DFT-LDA gives HfO2 (polar orthorhombic Pca2₁) doped with Yb on 12.5% of the cation sublattice and charge-balanced by vacancies on 3.12% of O sites (unstressed, one Hf28Yb4O62 SQS, uniform polarization inversion, SA-type oxygen displacement across the cation planes, Pbcm structure on the path) (remark: the same calculation in r2SCAN+rVV10 missed its lab check; real films switch at far lower fields) an intrinsic coercive field from the path's steepest slope (forward) of 26.4 MV/cm and an intrinsic coercive field from the path's steepest slope (backward) of 30.0 MV/cm.
harmonic transition-state theory on rev-vdW-DF2 predicts that CCC(CH3)CO(ads) → CCC(CH2)CO(ads) + H(ads) on the Ru(10-15) surface (remark: this method missed its lab check on barriers) has a log10 of the forward rate constant in s⁻¹ (200 °C) of 5.1, a log10 of the forward rate constant in s⁻¹ (300 °C) of 6.4, a log10 of the forward rate constant in s⁻¹ (400 °C) of 7.3 and a log10 of the backward rate constant in s⁻¹ (300 °C, per site at unit coverages) of 5.7.
r2SCAN+rVV10 gives diffusion of the Cu self-interstitial along the coincidence interface of Al-terminated θ-CuAl2(001) with two sheets of graphene (3:20 coincidence cell, 15° rotation, graphene strained 3.5% and -0.4%) (remark: the same calculation in r2SCAN missed its lab check; an idealized interface) a migration barrier (along [010]) of 0.42 eV, a migration barrier (along [-100]) of 0.42 eV, a migration barrier in the easiest direction minus the bulk's of -0.34 eV and a migration barrier in the easiest direction minus the bulk's, plus the segregation energy of -0.96 eV.
LAK ΔSCF on r2SCAN geometries predicts that an In atom (neighbours O at 2.00, 2.01, 2.03 and 2.09 Å; nearest metal Zn at 3.04 Å; 1.96 Å from the defect) at an O vacancy (charge +2; the missing O was bonded to 2 In and 1 Zn; nearest metals In at 2.0 Å, In at 2.1 Å, Zn at 2.8 Å, Zn at 3.5 Å and Ga at 3.6 Å) in am-InGaZnO4 (remark: not checked against measurements; a learned potential made the glass; includes a lasting rearrangement of the glass; without the cell's charged background, about 0.2 eV higher per unit of positive charge) has a core-level In 3d binding-energy shift (relative to its element's mean in the defect-free film) of 0.39 eV.
ωB97M-V/SMD//B3LYP-D4 gives the aqueous cleavage of the Si-N bond of Si(SiH3)(NH2)2-NHSiH3 (a cluster model of silicon-rich nitride) by OH⁻ (3 further explicit waters, etchant at 1 mol/L, associative path) (remark: this method missed its lab check; ωB97M-V's Si-N barriers are far below those from measured etch rates) a gas-phase electronic part of the Gibbs energy barrier at 25 °C of -66.8 kJ/mol, a continuum solvation part of the Gibbs energy barrier at 25 °C of 42.6 kJ/mol, a zero-point part of the Gibbs energy barrier at 25 °C of 11.9 kJ/mol, a thermal enthalpy part of the Gibbs energy barrier at 25 °C of -6.6 kJ/mol and an entropic (-TΔS) part of the Gibbs energy barrier at 25 °C of 69.5 kJ/mol.
rev-vdW-DF2 predicts that an adlayer of CO on Si-terminated C54-TiSi2(111) (1.36 nm² cell) has a work function (6.6 per nm²) of 5.54 eV and a mean Bader charge per adsorbate (6.6 per nm²) of -0.41 e.
ωB97M-V//r2SCAN+rVV10 gives SiHCl3/a-Si3N4 (4.3 NH2 nm⁻², 4.3 NH nm⁻²) (molecular adsorption, coverage 0.86 nm⁻²) (remark: not checked against measurements; one small patch, and a learned potential made the glass; the surface is metastable, as it has a lower form) an adsorption energy (negative if bound) of -0.84 eV.
GGA-PBEsol gives randomly distributed N interstitials in cubic Ir (iridium) (Fm-3m) (2.9 defects per 100 lattice sites) a shortest distance from N to the nearest N of 2.65 Å, a shortest distance from N to the nearest Ir of 1.88 Å and a shortest distance from Ir to the nearest Ir of 2.49 Å.
TASK gives an N vacancy near the interface of SiO2 on the polar faces of GaN (1.3 Å into the GaN from interface 1 (Ga-face (0001) GaN against SiO2), site bonded to 4 Ga) (remark: one site in one model; one charge is only metastable; the defect moves or rebonds away from this site; includes a wider rearrangement of the stack; the same calculation in HSE06 missed its lab check) a transition level above valence band of GaN (-1/-2) of 3.72 eV and a transition level above valence band of GaN (-1/-3) of 3.73 eV.
DFT-LDA gives the anatase polymorph of TiO2 ((100) film at -3% biaxial strain, space group Imma, the ideal anatase cell's axes) (remark: the same calculation in PBEsol on the r2SCAN+rVV10 structure missed its lab check; its symmetry isn't settled) an optical permittivity along a of 6.61, an optical permittivity along b of 7.16 and an optical permittivity along c of 6.15.
PBE0-D3(BJ)//ωB97X-D3(BJ) gives the gas-phase dissociative electron attachment e⁻ + Zr(OMe)2 → Zr(OMe)⁻ + OCH3 (remark: not checked against measurements; a ground state's spin is unsure) a thermochemical threshold energy at 0 K of 4.35 eV.
rev-vdW-DF2//r2SCAN+rVV10 predicts that the reaction O-H* + AlCl3 → O-AlCl2* + HCl (first ligand exchange) on α-cristobalite SiO2(101) terminated by 4.9 non-geminal single silanol groups per nm² (surface supercell of 1.63 nm²) (remark: not checked against measurements) has an adsorption energy before reaction (negative if bound) of -1.52 eV, a reaction energy (from the separated reactants to the separated products) of -1.19 eV, a reaction energy (from the separated reactants to the adsorbed products, before desorption) of -1.50 eV and a desorption energy of the gaseous product of 0.32 eV.